Calculated properties

compound & symmetry & theory & remark & enthalpy of mixing ΔH_mix from the P63/mmc end members Mn₃Ge and Cu₃Ge [meV atom⁻¹] \\
\hline
Mn₅CuGe₂ & Amm2 & HSE06 & doubtful & -18.47 \\